According to Quantum ESPRESSO (B86bPBE-XDM), GeHCl2I has a lattice energy of 60.9 kJ/mol.
At the VASP (PBE-MBD) level, the SiHFBr(CH3) model shows a lattice energy of 41.8 kJ/mol and a molar volume of 70.4 cm³/mol.
According to our DFT code (PBE-D3), the CFI3 model has a lattice energy of 85.3 kJ/mol and a molar volume of 96.4 cm³/mol.
At the DFT code (PBE-D3) level, the GeHBr2(CN) model shows a lattice energy of 70.0 kJ/mol and a molar volume of 82.9 cm³/mol.
At the DFT code (rVV10) level, the CH2Cl2 model shows a lattice energy of 53.8 kJ/mol, a molar volume of 45.9 cm³/mol and a density of 1.85 g/cm³.
According to our DFT code (PBE-D3), the CBr2(CH3)(CN) model has a lattice energy of 65.4 kJ/mol and a molar volume of 86.9 cm³/mol.